Simulation summary

Compound	Space group	Functional	Result
dicalcium manganate (Ca<sub>2</sub>MnO<sub>4</sub>)	I4<sub>1</sub>/acd	r²SCAN+U	quadrupole coupling size (Mn) 1.95 MHz; highest NQR line (Mn) 0.586 MHz
MnCuKCl<sub>5</sub>	C2/c	r²SCAN+U+rVV10	quadrupole coupling size (Cu) 76.0 MHz; highest NQR line (Cu) 38.0 MHz; field gradient Vzz (Mn) -2.57 ×10²¹ V/m²; field gradient's asymmetry (Mn) 0.56; quadrupole coupling size (Mn) 20.5 MHz; highest NQR line (Mn) 5.84 MHz
VCuF<sub>6</sub>	I4/mmm	r²SCAN	quadrupole coupling size (V) 5.34 MHz; highest NQR line (V) 1.14 MHz
AlCr<sub>2</sub>V<sub>6</sub>	C2/m	r²SCAN	quadrupole coupling size (Al) 1.69 MHz; highest NQR line (Al) 0.505 MHz
SnIrMgCa	Cmc2<sub>1</sub>	r²SCAN	quadrupole coupling size (Mg) 7.78 MHz; highest NQR line (Mg) 2.33 MHz; field gradient Vzz (Sn) 7.78 ×10²¹ V/m²; field gradient's asymmetry (Sn) 0.21
Al<sub>3</sub>PtMg<sub>2</sub>CaGe<sub>2</sub>	Amm2	r²SCAN	quadrupole coupling size (Mg) 4.58 MHz; highest NQR line (Mg) 1.37 MHz; field gradient Vzz (Ge) 5.70 ×10²¹ V/m²; field gradient's asymmetry (Ge) 0.72; quadrupole coupling size (Ge) 27.0 MHz; highest NQR line (Ge) 4.31 MHz
TiBeRbTe<sub>3</sub>	P2<sub>1</sub>/m	r²SCAN+rVV10	quadrupole coupling size (Be) 0.157 MHz; highest NQR line (Be) 0.079 MHz; field gradient Vzz (Ti) -2.94 ×10²¹ V/m²; field gradient's asymmetry (Ti) 0.61; quadrupole coupling size (Ti) 17.6 MHz; highest NQR line (Ti) 3.62 MHz
CuLi<sub>2</sub>F<sub>6</sub>	Pnnm	r²SCAN	quadrupole coupling size (Cu) 64.1 MHz; highest NQR line (Cu) 32.1 MHz
RhCrTaTi	P4mm	r²SCAN	quadrupole coupling size (Ta) 182 MHz; highest NQR line (Ta) 39.1 MHz; field gradient Vzz (Cr) 3.59 ×10²¹ V/m²; field gradient's asymmetry (Cr) 0.00; quadrupole coupling size (Cr) 13.0 MHz; highest NQR line (Cr) 6.52 MHz
Zn<sub>3</sub>PtIr<sub>2</sub>Zr<sub>3</sub>	P-62m	r²SCAN	quadrupole coupling size (Zn) 4.94 MHz; highest NQR line (Zn) 1.47 MHz
Na<sub>2</sub>KPO<sub>3</sub>S	Cm	r²SCAN	quadrupole coupling size (Na) 2.45 MHz; highest NQR line (Na) 1.26 MHz; field gradient Vzz (P) 3.59 ×10²¹ V/m²; field gradient's asymmetry (P) 0.10; field gradient Vzz (S) 15.1 ×10²¹ V/m²; field gradient's asymmetry (S) 0.04
YbBO<sub>3</sub>H	P2<sub>1</sub>/c	r²SCAN	quadrupole coupling size (B) 2.49 MHz; highest NQR line (B) 1.27 MHz
Pd4BiAs	C2/c	r²SCAN	quadrupole coupling size (As) 74.4 MHz; highest NQR line (As) 37.6 MHz
HfPtZn	P-62m	r²SCAN	quadrupole coupling size (Zn) 4.66 MHz; highest NQR line (Zn) 1.39 MHz
CrSbSe	P2<sub>1</sub>3	r²SCAN	quadrupole coupling size (Sb) 723 MHz; highest NQR line (Sb) 217 MHz; field gradient Vzz (Se) 17.0 ×10²¹ V/m²; field gradient's asymmetry (Se) 0.00
Sr2Pt4SbAs3	P-4m2	r²SCAN	quadrupole coupling size (Sb) 190 MHz; highest NQR line (Sb) 57.1 MHz
NiCuLiF<sub>6</sub>	P4<sub>2</sub>nm	r²SCAN+U	quadrupole coupling size (Cu) 2.57 MHz; highest NQR line (Cu) 1.42 MHz; field gradient Vzz (Ni) 0.40 ×10²¹ V/m²; field gradient's asymmetry (Ni) 0.92; quadrupole coupling size (Ni) 1.59 MHz; highest NQR line (Ni) 0.898 MHz
Ga<sub>3</sub>Mg<sub>2</sub>Ba	Cmcm	r²SCAN	quadrupole coupling size (Mg) 3.47 MHz; highest NQR line (Mg) 0.968 MHz
RuVAs	P-62m	r²SCAN	quadrupole coupling size (Ru) 22.6 MHz; highest NQR line (Ru) 6.27 MHz
MnSr<sub>2</sub>Br<sub>6</sub>	P2<sub>1</sub>/c	r²SCAN+U+rVV10	quadrupole coupling size (Mn) 14.6 MHz; highest NQR line (Mn) 3.87 MHz
Ga<sub>4</sub>Co<sub>9</sub>La	I4/mcm	r²SCAN	quadrupole coupling size (Ga) 20.3 MHz; highest NQR line (Ga) 10.4 MHz
Ni2InP	Pmmn	r²SCAN	quadrupole coupling size (In) 50.6 MHz; highest NQR line (In) 8.10 MHz; field gradient Vzz (P) 2.96 ×10²¹ V/m²; field gradient's asymmetry (P) 0.10
RuZr<sub>5</sub>Sb<sub>3</sub>	P6<sub>3</sub>/mcm	r²SCAN	quadrupole coupling size (Sb) 87.3 MHz; highest NQR line (Sb) 23.9 MHz
Al<sub>6</sub>Au<sub>8</sub>Pd	R-3	r²SCAN	quadrupole coupling size (Al) 4.07 MHz; highest NQR line (Al) 1.21 MHz
Cu<sub>2</sub>K<sub>2</sub>RbCl<sub>6</sub>	C2/m	r²SCAN+U+rVV10	quadrupole coupling size (K) 0.779 MHz; highest NQR line (K) 0.406 MHz; field gradient Vzz (Cu) -4.25 ×10²¹ V/m²; field gradient's asymmetry (Cu) 0.57; quadrupole coupling size (Cu) 22.6 MHz; highest NQR line (Cu) 11.9 MHz
C4H18CaCl2O8	C2/c	r²SCAN+rVV10	quadrupole coupling size (Cl) 3.39 MHz; highest NQR line (Cl) 1.94 MHz
ThCu<sub>2</sub>K<sub>2</sub>S<sub>4</sub>	C2/m	r²SCAN	quadrupole coupling size (Cu) 6.01 MHz; highest NQR line (Cu) 3.29 MHz; field gradient Vzz (Th) 14.0 ×10²¹ V/m²; field gradient's asymmetry (Th) 0.17; quadrupole coupling size (Th) 1054 MHz; highest NQR line (Th) 314 MHz
CsCrH3	P63/mmc	r²SCAN	quadrupole coupling size (Cr) 18.9 MHz; highest NQR line (Cr) 9.45 MHz; field gradient Vzz (H) -0.36 ×10²¹ V/m²; field gradient's asymmetry (H) 0.04; quadrupole coupling size (H) 0.025 MHz; highest NQR line (H) 0.019 MHz
AlNaP	C2/m	r²SCAN	quadrupole coupling size (Al) 8.57 MHz; highest NQR line (Al) 2.51 MHz; field gradient Vzz (P) -1.08 ×10²¹ V/m²; field gradient's asymmetry (P) 0.37
La2Ni2Ga3Sn	Cmmm	r²SCAN	quadrupole coupling size (Ni) 9.74 MHz; highest NQR line (Ni) 4.92 MHz; field gradient Vzz (Sn) 17.1 ×10²¹ V/m²; field gradient's asymmetry (Sn) 0.47
TiHf<sub>2</sub>P<sub>2</sub>	P4/mbm	r²SCAN	quadrupole coupling size (Ti) 21.6 MHz; highest NQR line (Ti) 4.63 MHz; field gradient Vzz (P) 2.49 ×10²¹ V/m²; field gradient's asymmetry (P) 0.14
LaKSe<sub>4</sub>	P4/nbm	r²SCAN+rVV10	quadrupole coupling size (La) 7.06 MHz; highest NQR line (La) 1.51 MHz; field gradient Vzz (Se) 55.5 ×10²¹ V/m²; field gradient's asymmetry (Se) 0.06